Computed values

## TiNb2Mo6 (P-1)
r²SCAN results
interband imaginary permittivity ε″ at 3 eV: 20
interband imaginary permittivity ε″ at 5 eV: 18